Computed values

Calculations on Au substituting for Si at the Σ5 (210)[001] symmetric tilt grain boundary in diamond-cubic Si (substituting on the most compressed Si site, charge 0, one solute atom per 0.99 nm²) with DFT (r2SCAN) (remark: not checked against measurements) yield a solute segregation energy, referenced to a substitutional site in bulk Si (negative values favour segregation) of -0.10 eV.